Compound, Case, Functional, Remark, Result
P63mc phase of ZnO incorporating 1.2×10²¹ Hf atoms per cm³ in place of 2.78% of its Zn atoms, "non-SOC calculation, ordered array of neutral impurities, host at its undoped r2SCAN lattice constants", LAK on r²SCAN geometries, not checked against measurements, height of the Fermi level above the conduction band bottom for rigid-band doping of the pure crystal to the same free-electron density 1.645 eV; rigid-band density of states at the Fermi level of the undoped host at the same electron concentration 3.1e+21 per eV per cm³
3C-SiC (F-43m) with Sb on 6.25% of the Si sites (3.0×10²¹ cm⁻³), "periodic array of neutral dopants, at the undoped r2SCAN lattice, no spin-orbit coupling", TASK on r²SCAN geometries, not checked against measurements, Fermi level position above the CBM 1.010 eV
2H-MoSe2 (P63/mmc) with a substitutional Re_Mo density of 5.0×10²⁰ cm⁻³ (3.12% of the Mo sublattice), "bulk layered host at its undoped r2SCAN+rVV10 lattice constants, regularly spaced neutral dopants, without spin-orbit effects", r²SCAN on r²SCAN+rVV10 geometries, not checked against measurements; the sampled k-points may miss some valleys, Fermi energy measured from the bottom of the conduction band in the dopant-free host with as many added electrons and a uniform neutralizing background 0.110 eV
In2O3 (Ia-3) with H on 2.08% of the O sites (9.5×10²⁰ cm⁻³), "periodic array of neutral dopants, at the undoped r2SCAN lattice, no spin-orbit coupling", LAK on r²SCAN geometries, not checked against measurements, Fermi energy measured from the bottom of the conduction band in the dopant-free host with as many added electrons and a uniform neutralizing background 1.174 eV
Te-doped 3C-SiC (F-43m) with 3.12% of the C sites substituted (1.5×10²¹ cm⁻³), "non-SOC calculation, ordered array of neutral impurities, host at its undoped r2SCAN lattice constants", LAK on r²SCAN geometries, not checked against measurements, height of the Fermi level above the conduction band bottom for rigid-band doping of the pure crystal to the same free-electron density 0.940 eV; rigid-band density of states at the Fermi level of the undoped host at the same electron concentration 5.6e+21 per eV per cm³
3C-SiC (F-43m) at a substitutional As doping level of 4.5×10²⁰/cm³ (0.926% of C sites), "non-SOC calculation, ordered array of neutral impurities, host at its undoped r2SCAN lattice constants", TASK on r²SCAN geometries, not checked against measurements, height of the Fermi level above the conduction band bottom for rigid-band doping of the pure crystal to the same free-electron density 0.324 eV; rigid-band density of states at the Fermi level of the undoped host at the same electron concentration 2.2e+21 per eV per cm³
"Hf-doped ZnO (P63mc, 1.39% of Zn sites substituted, 5.9×10²⁰ cm⁻³)", "non-SOC calculation, ordered array of neutral impurities, host at its undoped r2SCAN lattice constants", r²SCAN, not checked against measurements, height of the Fermi level above the conduction band bottom for rigid-band doping of the pure crystal to the same free-electron density 1.216 eV; rigid-band density of states at the Fermi level of the undoped host at the same electron concentration 2e+21 per eV per cm³
P-site-doped InP (F-43m) with 6.1×10²⁰ S atoms per cm³ (3.12% of that sublattice), "regular array of uncharged dopant atoms, r2SCAN+rVV10-optimized cell of the undoped host, spin-orbit effects omitted", LAK on r²SCAN geometries, not checked against measurements, height of the Fermi level above the conduction band bottom for rigid-band doping of the pure crystal to the same free-electron density 0.819 eV; rigid-band density of states at the Fermi level of the undoped host at the same electron concentration 5.2e+21 per eV per cm³
InGaZnO4 (R3m) with Zr on 25% of the Zn sites (3.1×10²¹ cm⁻³), "crystal with Ga and Zn in separate layers, periodic array of neutral dopants, at the undoped r2SCAN lattice, no spin-orbit coupling", LAK on r²SCAN geometries, not checked against measurements, Fermi energy measured from the bottom of the conduction band in the dopant-free host with as many added electrons and a uniform neutralizing background 2.691 eV
crystalline InGaZnO4 (R3m) at a substitutional Ti doping level of 1.4×10²¹/cm³ (Ga-site fraction 11.1%), "Ga and Zn on separate crystal planes, periodically arranged neutral dopants, cell fixed to the undoped r2SCAN one, spin-orbit interaction omitted", LAK on r²SCAN geometries, not checked against measurements, Fermi level position above the CBM 1.190 eV
crystalline InGaZnO4 (R3m) at a substitutional La doping level of 3.1×10²¹/cm³ (Zn-site fraction 25%), "Ga and Zn on separate crystal planes, periodically arranged neutral dopants, cell fixed to the undoped r2SCAN one, spin-orbit interaction omitted", TASK on r²SCAN geometries, not checked against measurements, Fermi energy measured from the bottom of the conduction band in the dopant-free host with as many added electrons and a uniform neutralizing background 1.933 eV
ZnO (P63mc) with I on 2.78% of the O sites (1.2×10²¹ cm⁻³), "periodic array of neutral dopants, at the undoped r2SCAN lattice, no spin-orbit coupling", r²SCAN, not checked against measurements, Fermi level position above the CBM 1.209 eV